{"compound": "TiCoGa5", "space_group": "P4/mmm", "method": "r²SCAN", "density [g/cm³]": 7.24, "energy above competing phases [meV/atom]": -7, "cohesive energy [eV/atom]": 3.69, "states at Fermi level [per eV per atom]": 0.35}
{"compound": "orthorhombic K₃BiPa₂O₉", "space_group": "Cmmm", "method": "r²SCAN", "density [g/cm³]": 6.50, "energy above competing phases [meV/atom]": 13, "cohesive energy [eV/atom]": 5.53}